1. Mg2Mn2AsBr5 [R-3m]: r2SCAN+U+rVV10 crystal density 4.16 g cm⁻³, decomposition energy (negative if stable) -46 meV atom⁻¹
2. hexagonal gadolinium beryllium boride GdBeB [P6₃/mmc]: r²SCAN largest atomic magnetic moment 7.15 Bohr magnetons, saturation magnetic polarisation Js 1.97 T, magnitude of the spin polarization at the Fermi level 10 %, energy gain of the FM state over the most stable alternative spin configuration 43 meV per magnetic atom
3. YPt4Be4 [P4/nmm]: GGA-PBEsol crystal density 12.63 g cm⁻³, DOS at EF 0.22 per eV per atom
4. orthorhombic BiNiO3 [Pnma]: r²SCAN crystal density 9.37 g cm⁻³, decomposition energy (negative if stable) 39 meV atom⁻¹, cohesive energy Ec 4.23 eV/atom, DOS at EF 0.19 per eV per atom